DFT results

a-InGaZnO (In:Ga:Zn = 3:1:2), O atom (bonded to 3 In and 1 Zn; 2.97 Å from the defect) at an O vacancy (charge 0; the missing O was bonded to 3 In; nearest metals In at 1.9 Å, In at 1.9 Å, In at 2.3 Å, Zn at 3.5 Å and Zn at 3.5 Å)
functional: r²SCAN
remark: not checked against measurements; a learned potential made the glass; with the core hole its sign may differ
initial-state O 1s binding energy relative to the average for oxygen in the defect-free film: 0.15 eV
O 1s BE shift (initial state only, same atom, defective minus pristine): 0.10 eV

amorphous In-Ga-O with In:Ga = 1:5, O atom (bonded to 4 Ga; 2.24 Å from the defect) at an O vacancy (charge +2; the missing O was bonded to 3 Ga; nearest metals Ga at 1.6 Å, Ga at 2.0 Å, Ga at 2.1 Å, In at 2.9 Å and Ga at 3.6 Å)
functional: r²SCAN
remark: not checked against measurements; a learned potential made the glass; without the cell's charged background, about 0.2 eV higher per unit of positive charge; with the core hole its sign may differ
initial-state O 1s binding energy relative to the average for oxygen in the defect-free film: 1.03 eV
O 1s BE shift (initial state only, same atom, defective minus pristine): 0.68 eV

a-InGaZnO (In:Ga:Zn = 3:1:1), O atom (bonded to 4 In; 3.35 Å from the defect) at interstitial H (charge -1; as a hydroxyl; nearest metals Zn at 2.6 Å, In at 2.9 Å, In at 2.9 Å, Ga at 3.0 Å and In at 3.1 Å)
functional: r²SCAN
remark: not checked against measurements; a learned potential made the glass; it may ionize in a larger cell; metals trap two of the electrons, and in HSE06 such forms are almost never as stable as charge +1; without the cell's charged background, about 0.2 eV higher per unit of positive charge; with the core hole its sign may differ
initial-state O 1s binding energy relative to the average for oxygen in the defect-free film: -0.09 eV
O 1s BE shift (initial state only, same atom, defective minus pristine): -0.20 eV

a-InGaZnO (In:Ga:Zn = 2:1:3), O atom (bonded to 2 In and 1 Ga; 2.68 Å from the defect) at interstitial H (charge -1; as a hydroxyl; nearest metals Zn at 2.5 Å, Zn at 2.5 Å, In at 2.7 Å, Ga at 2.7 Å and Zn at 3.2 Å)
functional: r²SCAN
remark: not checked against measurements; a learned potential made the glass; it may ionize in a larger cell; metals trap two of the electrons, and in HSE06 such forms are almost never as stable as charge +1; without the cell's charged background, about 0.2 eV higher per unit of positive charge; with the core hole its sign may differ
initial-state O 1s binding energy relative to the average for oxygen in the defect-free film: 0.17 eV
O 1s BE shift (initial state only, same atom, defective minus pristine): 0.07 eV

a-InGaZnO (In:Ga:Zn = 3:2:1), O atom (bonded to 2 In and 2 Ga; 3.22 Å from the defect) at an O vacancy (charge +2; the missing O was bonded to 1 In and 2 Ga; nearest metals Ga at 1.9 Å, Ga at 2.1 Å, In at 2.1 Å, In at 3.3 Å and Ga at 3.5 Å)
functional: r²SCAN
remark: not checked against measurements; a learned potential made the glass; includes a lasting rearrangement of the glass; without the cell's charged background, about 0.2 eV higher per unit of positive charge; with the core hole its sign may differ
initial-state O 1s binding energy relative to the average for oxygen in the defect-free film: 0.45 eV
O 1s BE shift (initial state only, same atom, defective minus pristine): 0.09 eV

amorphous In-Ga-O with In:Ga = 1:2, O atom (bonded to 2 In and 1 Ga; 2.94 Å from the defect) at an O vacancy holding one H (charge -1; as H on metal; the missing O was bonded to 2 In and 1 Ga; nearest metals Ga at 1.6 Å, In at 2.4 Å, In at 2.5 Å, Ga at 3.2 Å and Ga at 3.4 Å)
functional: r²SCAN
remark: not checked against measurements; a learned potential made the glass; metals trap two of the electrons, and in HSE06 such forms are almost never as stable as charge +1; includes a lasting rearrangement of the glass; without the cell's charged background, about 0.2 eV higher per unit of positive charge; with the core hole its sign may differ
initial-state O 1s binding energy relative to the average for oxygen in the defect-free film: -0.10 eV
O 1s BE shift (initial state only, same atom, defective minus pristine): 0.17 eV

amorphous In-Ga-O with In:Ga = 2:1, O atom (bonded to 3 In and 1 Ga; 3.26 Å from the defect) at an O vacancy (charge +2; the missing O was bonded to 2 In and 1 Ga; nearest metals Ga at 2.0 Å, In at 2.0 Å, In at 2.5 Å, In at 3.4 Å and In at 3.4 Å)
functional: r²SCAN
remark: not checked against measurements; a learned potential made the glass; without the cell's charged background, about 0.2 eV higher per unit of positive charge; with the core hole its sign may differ
initial-state O 1s binding energy relative to the average for oxygen in the defect-free film: 0.37 eV
O 1s BE shift (initial state only, same atom, defective minus pristine): 0.23 eV

amorphous In-Ga-O with In:Ga = 3:1, O atom (bonded to 4 In; 2.88 Å from the defect) at interstitial H (charge -1; as a hydroxyl; nearest metals In at 2.6 Å, In at 2.6 Å, In at 2.7 Å, In at 2.7 Å and In at 3.1 Å)
functional: r²SCAN
remark: not checked against measurements; a learned potential made the glass; metals trap two of the electrons, and in HSE06 such forms are almost never as stable as charge +1; includes a lasting rearrangement of the glass; without the cell's charged background, about 0.2 eV higher per unit of positive charge; with the core hole its sign may differ
initial-state O 1s binding energy relative to the average for oxygen in the defect-free film: -0.36 eV
O 1s BE shift (initial state only, same atom, defective minus pristine): 0.06 eV

amorphous In-Ga-Zn oxide (In:Ga:Zn = 1:3:6), O atom (bonded to 4 Zn; 2.94 Å from the defect) at interstitial H (charge -1; as H on metal; nearest metals Zn at 1.7 Å, Zn at 1.7 Å, Ga at 2.9 Å, Zn at 3.1 Å and Ga at 3.4 Å)
functional: r²SCAN
remark: not checked against measurements; a learned potential made the glass; usually not the lowest form at this charge; without the cell's charged background, about 0.2 eV higher per unit of positive charge; with the core hole its sign may differ
initial-state O 1s binding energy relative to the average for oxygen in the defect-free film: -0.30 eV
O 1s BE shift (initial state only, same atom, defective minus pristine): 0.07 eV

amorphous In-Zn-O with In:Zn = 1:5, O atom (bonded to 1 In and 3 Zn; 3.44 Å from the defect) at an O vacancy with one H 2.7 Å away (charge -1; as H on metal; the missing O was bonded to 4 Zn; the metals nearest to the vacant site are Zn at 1.6 Å, Zn at 1.7 Å, Zn at 1.7 Å, Zn at 2.8 Å and Zn at 3.1 Å)
functional: r²SCAN
remark: not checked against measurements; a learned potential made the glass; metals trap two of the electrons, and in HSE06 such forms are almost never as stable as charge +1; without the cell's charged background, about 0.2 eV higher per unit of positive charge; with the core hole its sign may differ
initial-state O 1s binding energy relative to the average for oxygen in the defect-free film: -0.08 eV
O 1s BE shift (initial state only, same atom, defective minus pristine): -0.03 eV

a-InGaZnO (In:Ga:Zn = 1:2:1), O atom (bonded to 2 In, 1 Ga and 1 Zn; 3.44 Å from the defect) at interstitial H (charge +1; as a hydroxyl; nearest metals Zn at 2.3 Å, In at 2.4 Å, Ga at 2.6 Å, In at 2.6 Å and Ga at 2.8 Å)
functional: r²SCAN
remark: not checked against measurements; a learned potential made the glass; without the cell's charged background, about 0.2 eV higher per unit of positive charge; with the core hole its sign may differ
initial-state O 1s binding energy relative to the average for oxygen in the defect-free film: 0.31 eV
O 1s BE shift (initial state only, same atom, defective minus pristine): 0.13 eV

a-InGaZnO (In:Ga:Zn = 2:3:1), O atom (bonded to 1 Ga and 2 Zn; to 1 In, 1 Ga and 2 Zn without the defect; 3.01 Å from the defect) at interstitial H (charge +1; as a hydroxyl; nearest metals Ga at 2.3 Å, Ga at 2.5 Å, Ga at 2.5 Å, Ga at 2.9 Å and Zn at 3.0 Å)
functional: r²SCAN
remark: not checked against measurements; a learned potential made the glass; includes a lasting rearrangement of the glass; without the cell's charged background, about 0.2 eV higher per unit of positive charge; with the core hole its sign may differ
initial-state O 1s binding energy relative to the average for oxygen in the defect-free film: 0.27 eV
O 1s BE shift (initial state only, same atom, defective minus pristine): -0.43 eV

amorphous Ga-Zn-O with Ga:Zn = 2:1, O atom (bonded to 2 Ga and 1 Zn; 2.57 Å from the defect) at an O vacancy (charge 0; the missing O was bonded to 2 Ga and 2 Zn; nearest metals Zn at 2.1 Å, Ga at 2.2 Å, Ga at 2.2 Å, Zn at 2.3 Å and Ga at 3.5 Å)
functional: r²SCAN
remark: not checked against measurements; a learned potential made the glass; with the core hole its sign may differ
initial-state O 1s binding energy relative to the average for oxygen in the defect-free film: 0.41 eV
O 1s BE shift (initial state only, same atom, defective minus pristine): 0.16 eV

amorphous Ga-Zn-O with Ga:Zn = 1:1, O atom (bonded to 2 Ga and 1 Zn; 3.20 Å from the defect) at interstitial H (charge -1; as a hydroxyl; nearest metals Zn at 2.3 Å, Zn at 2.4 Å, Ga at 2.6 Å, Zn at 2.9 Å and Ga at 2.9 Å)
functional: r²SCAN
remark: not checked against measurements; a learned potential made the glass; metals trap two of the electrons; includes a lasting rearrangement of the glass; without the cell's charged background, about 0.2 eV higher per unit of positive charge; with the core hole its sign may differ
initial-state O 1s binding energy relative to the average for oxygen in the defect-free film: 0.40 eV
O 1s BE shift (initial state only, same atom, defective minus pristine): 0.25 eV

a-InGaZnO (In:Ga:Zn = 10:1:1), O atom (bonded to 4 In; 2.81 Å from the defect) at an O vacancy holding one H (charge +1; as H on metal; the missing O was bonded to 2 In and 1 Ga; nearest metals In at 1.8 Å, In at 2.2 Å, Ga at 2.8 Å, In at 3.2 Å and In at 3.6 Å)
functional: r²SCAN
remark: not checked against measurements; a learned potential made the glass; without the cell's charged background, about 0.2 eV higher per unit of positive charge; with the core hole its sign may differ
initial-state O 1s binding energy relative to the average for oxygen in the defect-free film: 0.31 eV
O 1s BE shift (initial state only, same atom, defective minus pristine): 0.05 eV

amorphous Ga-Zn oxide (Ga:Zn = 5:1), O atom (bonded to 3 Ga; 3.95 Å from the defect) at interstitial H (charge +1; as a hydroxyl; nearest metals Ga at 2.4 Å, Zn at 2.5 Å, Ga at 3.0 Å, Ga at 3.1 Å and Ga at 3.2 Å)
functional: r²SCAN
remark: not checked against measurements; a learned potential made the glass; without the cell's charged background, about 0.2 eV higher per unit of positive charge; with the core hole its sign may differ
initial-state O 1s binding energy relative to the average for oxygen in the defect-free film: -0.01 eV
O 1s BE shift (initial state only, same atom, defective minus pristine): 0.29 eV

amorphous In-Zn-O with In:Zn = 1:3, O atom (bonded to 4 Zn; 2.48 Å from the defect) at two interstitial H from a split H2 (charge 0; as one H on metal and a hydroxyl; the metals nearest to either H are Zn at 1.6 Å, Zn at 2.3 Å, Zn at 2.4 Å, Zn at 2.4 Å and Zn at 2.6 Å)
functional: r²SCAN
remark: not checked against measurements; a learned potential made the glass; with the core hole its sign may differ
initial-state O 1s binding energy relative to the average for oxygen in the defect-free film: -0.11 eV
O 1s BE shift (initial state only, same atom, defective minus pristine): -0.68 eV

low-density a-InGaZnO4 (ρ = 5.24 g/cm³), O atom (bonded to 2 In and 2 Ga; 3.74 Å from the defect) at an O vacancy with one H 2.4 Å away (charge -1; as H on metal; the missing O was bonded to 1 Ga and 2 Zn; the metals nearest to the vacant site are Zn at 1.5 Å, Ga at 1.6 Å, Zn at 1.6 Å, Zn at 3.5 Å and Ga at 3.6 Å)
functional: r²SCAN
remark: not checked against measurements; a learned potential made the glass; metals trap two of the electrons, and in HSE06 such forms are almost never as stable as charge +1; without the cell's charged background, about 0.2 eV higher per unit of positive charge; with the core hole its sign may differ
initial-state O 1s binding energy relative to the average for oxygen in the defect-free film: 0.16 eV
O 1s BE shift (initial state only, same atom, defective minus pristine): -0.04 eV

amorphous Ga-Zn-O with Ga:Zn = 1:2, O atom (bonded to 1 Ga and 3 Zn; to 1 Ga and 2 Zn without the defect; 3.00 Å from the defect) at interstitial H (charge -1; as H on metal; nearest metals Ga at 1.5 Å, Ga at 2.6 Å, Zn at 2.9 Å, Zn at 3.0 Å and Ga at 3.1 Å)
functional: r²SCAN
remark: not checked against measurements; a learned potential made the glass; usually not the lowest form at this charge; includes a lasting rearrangement of the glass; without the cell's charged background, about 0.2 eV higher per unit of positive charge; with the core hole its sign may differ
initial-state O 1s binding energy relative to the average for oxygen in the defect-free film: -0.26 eV
O 1s BE shift (initial state only, same atom, defective minus pristine): 0.23 eV

amorphous In-Ga-O with In:Ga = 1:1, O atom (bonded to 1 In and 3 Ga; 3.27 Å from the defect) at an O vacancy with one H 3.4 Å away (charge -1; as H on metal; the missing O was bonded to 3 In and 1 Ga; the metals nearest to the vacant site are In at 1.5 Å, In at 2.0 Å, Ga at 2.2 Å, In at 3.3 Å and Ga at 3.6 Å)
functional: r²SCAN
remark: not checked against measurements; a learned potential made the glass; metals trap two of the electrons, and in HSE06 such forms are almost never as stable as charge +1; without the cell's charged background, about 0.2 eV higher per unit of positive charge; with the core hole its sign may differ
initial-state O 1s binding energy relative to the average for oxygen in the defect-free film: -0.20 eV
O 1s BE shift (initial state only, same atom, defective minus pristine): 0.04 eV

a-InGaZnO (In:Ga:Zn = 5:1:6), O atom (bonded to 4 Zn; 2.90 Å from the defect) at an O vacancy with one H 3.7 Å away (charge -1; as H on metal; the missing O was bonded to 2 In and 2 Zn; the metals nearest to the vacant site are Zn at 1.8 Å, In at 2.0 Å, Zn at 2.3 Å, In at 2.7 Å and In at 3.4 Å)
functional: r²SCAN
remark: not checked against measurements; a learned potential made the glass; it may ionize in a larger cell; metals trap two of the electrons, and in HSE06 such forms are almost never as stable as charge +1; without the cell's charged background, about 0.2 eV higher per unit of positive charge; with the core hole its sign may differ
initial-state O 1s binding energy relative to the average for oxygen in the defect-free film: 0.03 eV
O 1s BE shift (initial state only, same atom, defective minus pristine): -0.06 eV

amorphous In-Zn-O with In:Zn = 2:1, O atom (bonded to 1 In and 3 Zn; 2.57 Å from the defect) at interstitial H (charge +1; as a hydroxyl; nearest metals Zn at 2.4 Å, Zn at 2.6 Å, In at 2.7 Å, In at 2.9 Å and In at 2.9 Å)
functional: r²SCAN
remark: not checked against measurements; a learned potential made the glass; without the cell's charged background, about 0.2 eV higher per unit of positive charge; with the core hole its sign may differ
initial-state O 1s binding energy relative to the average for oxygen in the defect-free film: 0.58 eV
O 1s BE shift (initial state only, same atom, defective minus pristine): 0.07 eV

amorphous In-Zn-O with In:Zn = 5:1, O atom (bonded to 4 In; 3.54 Å from the defect) at an O vacancy (charge +2; the missing O was bonded to 4 In; nearest metals In at 2.3 Å, In at 2.7 Å, In at 2.7 Å, In at 2.9 Å and In at 3.5 Å)
functional: r²SCAN
remark: not checked against measurements; a learned potential made the glass; includes a lasting rearrangement of the glass; without the cell's charged background, about 0.2 eV higher per unit of positive charge; with the core hole its sign may differ
initial-state O 1s binding energy relative to the average for oxygen in the defect-free film: 0.11 eV
O 1s BE shift (initial state only, same atom, defective minus pristine): -0.06 eV

a-InGaZnO (In:Ga:Zn = 5:1:3), O atom (bonded to 1 In, 1 Ga and 2 Zn; 2.79 Å from the defect) at interstitial H (charge -1; as a hydroxyl; nearest metals Zn at 2.3 Å, In at 2.6 Å, Ga at 2.8 Å, In at 2.9 Å and Zn at 3.0 Å)
functional: r²SCAN
remark: not checked against measurements; a learned potential made the glass; it may ionize in a larger cell; metals trap two of the electrons, and in HSE06 such forms are almost never as stable as charge +1; without the cell's charged background, about 0.2 eV higher per unit of positive charge; with the core hole its sign may differ
initial-state O 1s binding energy relative to the average for oxygen in the defect-free film: -0.45 eV
O 1s BE shift (initial state only, same atom, defective minus pristine): -0.23 eV

amorphous In-Zn-O with In:Zn = 1:2, O atom (bonded to 3 In and 1 Zn; 3.20 Å from the defect) at interstitial H (charge -1; as a hydroxyl; nearest metals In at 2.4 Å, Zn at 2.5 Å, Zn at 2.5 Å, In at 2.6 Å and Zn at 3.4 Å)
functional: r²SCAN
remark: not checked against measurements; a learned potential made the glass; it may ionize in a larger cell; metals trap two of the electrons, and in HSE06 such forms are almost never as stable as charge +1; without the cell's charged background, about 0.2 eV higher per unit of positive charge; with the core hole its sign may differ
initial-state O 1s binding energy relative to the average for oxygen in the defect-free film: -0.07 eV
O 1s BE shift (initial state only, same atom, defective minus pristine): -0.55 eV

Ga2O3 (amorphous), O atom (bonded to 3 Ga; 3.33 Å from the defect) at interstitial H (charge -1; as a hydroxyl; nearest metals Ga at 2.4 Å, Ga at 2.5 Å, Ga at 2.6 Å, Ga at 2.6 Å and Ga at 2.9 Å)
functional: r²SCAN
remark: not checked against measurements; a learned potential made the glass; metals trap two of the electrons; includes a lasting rearrangement of the glass; without the cell's charged background, about 0.2 eV higher per unit of positive charge; with the core hole its sign may differ
initial-state O 1s binding energy relative to the average for oxygen in the defect-free film: 0.41 eV
O 1s BE shift (initial state only, same atom, defective minus pristine): -0.01 eV

amorphous In-Ga-Zn oxide (In:Ga:Zn = 2:1:2), O atom (bonded to 1 In, 1 Ga and 2 Zn; 3.02 Å from the defect) at an O vacancy (charge 0; the missing O was bonded to 2 In and 1 Ga; nearest metals In at 1.5 Å, In at 2.0 Å, Ga at 2.1 Å, Ga at 3.2 Å and Zn at 3.4 Å)
functional: r²SCAN
remark: not checked against measurements; a learned potential made the glass; with the core hole its sign may differ
initial-state O 1s binding energy relative to the average for oxygen in the defect-free film: 0.37 eV
O 1s BE shift (initial state only, same atom, defective minus pristine): -0.12 eV

a-InGaZnO (In:Ga:Zn = 1:4:1), O atom (of a hydroxyl; neighbours Ga at 2.08 Å (which has 5 O), Ga at 2.12 Å (5 O), In at 2.28 Å (3 O); H at 0.974 Å; 0.97 Å from the defect) at interstitial H (charge -1; as a hydroxyl; nearest metals Ga at 2.4 Å, Ga at 2.5 Å, In at 2.5 Å, Ga at 3.3 Å and Ga at 3.5 Å)
functional: r²SCAN
remark: not checked against measurements; a learned potential made the glass; the structure isn't a minimum in HSE06; metals trap two of the electrons, and in HSE06 such forms are almost never as stable as charge +1; includes a lasting rearrangement of the glass; without the cell's charged background, about 0.2 eV higher per unit of positive charge; with the core hole its sign may differ
initial-state O 1s binding energy relative to the average for oxygen in the defect-free film: 1.06 eV
O 1s BE shift (initial state only, same atom, defective minus pristine): 1.11 eV

a-InGaZnO (In:Ga:Zn = 1:1:2), O atom (bonded to 2 In and 1 Ga; 3.70 Å from the defect) at an O vacancy with one H 2.4 Å away (charge -1; as H on metal; the missing O was bonded to 1 In, 1 Ga and 2 Zn; the metals nearest to the vacant site are Zn at 1.5 Å, Zn at 1.6 Å, In at 2.0 Å, Ga at 3.0 Å and Ga at 3.6 Å)
functional: r²SCAN
remark: not checked against measurements; a learned potential made the glass; it may ionize in a larger cell; metals trap two of the electrons, and in HSE06 such forms are almost never as stable as charge +1; includes a lasting rearrangement of the glass; without the cell's charged background, about 0.2 eV higher per unit of positive charge; with the core hole its sign may differ
initial-state O 1s binding energy relative to the average for oxygen in the defect-free film: -0.02 eV
O 1s BE shift (initial state only, same atom, defective minus pristine): -0.13 eV

a-InGaZnO (In:Ga:Zn = 2:1:1), O atom (bonded to 4 In; 2.86 Å from the defect) at an O vacancy holding two H (charge 0; as two H on metals; the missing O was bonded to 1 In, 2 Ga and 1 Zn; nearest metals Ga at 1.7 Å, Zn at 1.8 Å, In at 2.2 Å, Ga at 3.1 Å and In at 3.7 Å)
functional: r²SCAN
remark: not checked against measurements; a learned potential made the glass; with the core hole its sign may differ
initial-state O 1s binding energy relative to the average for oxygen in the defect-free film: -0.11 eV
O 1s BE shift (initial state only, same atom, defective minus pristine): -0.10 eV

amorphous In-Ga-Zn oxide (In:Ga:Zn = 1:3:2), O atom (bonded to 1 In and 2 Ga; 3.80 Å from the defect) at interstitial H (charge +1; as a hydroxyl; nearest metals Zn at 2.3 Å, Ga at 2.3 Å, Zn at 2.8 Å, Ga at 2.9 Å and Ga at 3.0 Å)
functional: r²SCAN
remark: not checked against measurements; a learned potential made the glass; includes a lasting rearrangement of the glass; without the cell's charged background, about 0.2 eV higher per unit of positive charge; with the core hole its sign may differ
initial-state O 1s binding energy relative to the average for oxygen in the defect-free film: 0.67 eV
O 1s BE shift (initial state only, same atom, defective minus pristine): 0.15 eV

In2O3 (amorphous), O atom (bonded to 3 In; to 4 In without the defect; 3.10 Å from the defect) at interstitial H (charge -1; as H on metal; nearest metals In at 2.0 Å, In at 2.1 Å, In at 2.4 Å, In at 2.8 Å and In at 3.3 Å)
functional: r²SCAN
remark: not checked against measurements; a learned potential made the glass; usually not the lowest form at this charge; without the cell's charged background, about 0.2 eV higher per unit of positive charge; with the core hole its sign may differ
initial-state O 1s binding energy relative to the average for oxygen in the defect-free film: -0.17 eV
O 1s BE shift (initial state only, same atom, defective minus pristine): -0.24 eV